DFT results

Sc7SbS5 (Cmcm) by r2SCAN => formation energy -1.82 eV per atom
cobalt germanide (CoGe4) (I4/mmm, tetragonal) by r2SCAN => wavelength (dip in reflectance) 630 nm, reflectance (dip in reflectance) 51 %
cesium sodium aluminum hydride (Cs2NaAlH6) (Fm-3m, cubic) by r2SCAN => volume 15.9 Å³ per atom
SrNiCo2F8 (P2/m) by r2SCAN+U => electron mass (normal to the bc plane) 23 m_e
K6IBr5 (C2/m, monoclinic) by r2SCAN+rVV10 => volume 36.3 Å³ per atom
magnesium zinc vanadium oxide (Mg6ZnVO8) (P4/mmm, tetragonal) by r2SCAN + spin-orbit coupling => orbital moments (spins along c, V) -0.022 μB, orbital moments (spins along a, V) -0.023 μB
NaAl11O17 (sodium β-alumina) (R3m, rhombohedral) by r2SCAN => electron density of states mass 0.46 m_e, effective density of conduction states at 300 K 7.8e+18 per cm³, distance to the next conduction band 1.37 eV, hole mass 19 m_e, hole density of states mass 20 m_e, effective density of valence states at 300 K 2.2e+21 per cm³
SrGa2Sn4 intermetallic (Cmmm, orthorhombic) by r2SCAN => nearest neighbours (Ga–Ga) 2.53 Å, nearest neighbours (Ga–Sn) 2.90 Å, nearest neighbours (Sr–Ga) 3.40 Å
niobium palladium sulfide (Nb2PdS5) (C2/m, monoclinic) by r2SCAN => states at the Fermi level 0.26 per eV per atom
Sc8Ga2Sn intermetallic (C2/m, monoclinic) by r2SCAN => formation energy -0.42 eV per atom
sodium iron oxide (Na3FeO3) (P21/c, monoclinic) by HSE06 => calculated least direct gap 3.85 eV
Cu2SbAs (Amm2) by r2SCAN (remark: metallic, and in good metals electrons carry most of the heat) => bulk over shear modulus 3.50, longitudinal sound speed 3.87 km/s, transverse sound speed 1.76 km/s, mean sound speed 1.99 km/s, Debye temperature 221 K, minimum lattice thermal conductivity 0.57 W/(m K)